With r²SCAN, we obtain for F at the Σ5 (001) twist grain boundary in fcc Ir (substituting on the most compressed Ir site, one solute atom per 0.74 nm²) (remark: this method missed its lab check) a segregation energy from a substitutional site in bulk Ir (negative if bound) of -0.52 eV.